Computed values

r2SCAN predicts that the (100) surface of La5Si4 (P41212) (ending in Si over LaSi) has an outward displacement of the outermost Si atoms relative to the slab centre of -0.36 angstrom.
r2SCAN+rVV10 predicts that the (101̄2) facet of SrCd₂Sb₂ (P3̄m1) (half a plane of Sr termination above Cd) has an outward displacement of the outermost Sr atoms relative to the slab centre of -0.21 angstrom.